DFT results

- amorphous SiO2 with 4.1 OH/nm², reaction O-[C4H12NSi]* + Hf(NMe2)4 → O-Hf(NMe2)3* + [C4H12NSi]NMe2 (Hf(NMe2)4 = tetrakis(dimethylamido)hafnium) at a full inhibitor layer of bis(dimethylamino)dimethylsilane (bound by SiMe2(NMe2)2 + H* → SiC4H12N* + C2H7N; 2.1 per nm²), at a gas pressure of 10 Pa, in a 1.45 nm² simulation cell: transition-state theory on rev-vdW-DF2//r²SCAN+rVV10 (remark: not checked against measurements; one patch of a glass that a learned potential made; the slab has a lower form; with estimated vibrations) log10 of the net rate per site in s⁻¹, ignoring competing reactions (150 °C) -23.5, log10 of the net rate per site in s⁻¹, ignoring competing reactions (250 °C) -19.8, log10 of the net rate per site in s⁻¹, ignoring competing reactions (350 °C) -17.2